Computed values

Within DFT (PBEsol), Zr4Zn3AgIn4 (space group Imm2, No. 44) (remark: doubtful: the cell and its end members may not have kept one structure) is found to have a ZrAgIn–ZrZnIn mixing energy (P63/mmc endmembers as reference) of 2.296 meV/atom.